Calculated properties

Calculations on Eu3AuO6 [P-1] with r2SCAN yield an electron band mass of 27.00 m_0.
With r2SCAN, we obtain for RbIn(PO4)(OH) [P4_32_12] an electron band mass of 0.46 m_0.
Calculations on Ni2Ti3V(PO4)6 [P1] with r²SCAN+U yield an electron band mass of 38.00 m_0.
With r²SCAN+rVV10, we obtain for Rb3Np3SnS8 [R-3m] an electron band mass of 0.88 m_0.
Calculations on LiCe3SiS7 [P63] with r2SCAN yield an electron band mass of 29.00 m_0.
With r2SCAN, we obtain for Na4YSc3Se8 [R-3m] an electron band mass of 0.82 m_0.
Calculations on FrBa2Cr2F11 [I4/mmm] with r²SCAN+U yield an electron band mass of 5.30 m_0.
Calculations on Cs3LaNb2O8 [P-3m1] with r2SCAN yield an electron band mass of 1.10 m_0.
Calculations on K2CaCdAs2 [P-4m2] with r²SCAN+rVV10 yield an electron band mass of 0.16 m_0.
With r²SCAN+rVV10, we obtain for BaCd3Br8 [R-3m] an electron band mass of 0.34 m_0.
Calculations on TlW2MoO8 [P-3m1] with r²SCAN+U yield an electron band mass of 1.80 m_0.
Calculations on SrAsS3 [P2_1/c] with r²SCAN+rVV10 yield an electron band mass of 1.80 m_0.
With r²SCAN+rVV10, we obtain for C14H16N2O2 [P2_1] an electron band mass of 5.70 m_0.
With r2SCAN, we obtain for KCrO3F [P1] an electron band mass of 7.80 m_0.
Calculations on Na2WF6 [P4_2/mnm] with r²SCAN+U yield an electron band mass of 32.00 m_0.
With r2SCAN, we obtain for Ba3Lu2O5S [P4/mmm] an electron band mass of 0.54 m_0.